Crystal; Case; Method; Remark; Calculated VBM–CBM gap [eV]
Ge1 S1 Se1; two-dimensional crystal; PBEsol+D3; doubtful: the gap is so narrow that the bands may be crossed or inverted; 0.05